Simulation summary

Compound & System & Theory & Internuclear distance of the oxygen-phosphorus bond [Å] & O–Cu bond length to the surface [Å] & Perpendicular height above the outermost heavy atom of the adsorbate-free substrate [Å] \\
\hline
bare (111)-oriented copper surface & O atom (bonded to P, and to Cu of the surface) of intact adsorbed BuPO3H2, coverage 0.67 × 10¹⁴ cm⁻² & r²SCAN+rVV10 & 1.49 & 2.02 & 2.1 \\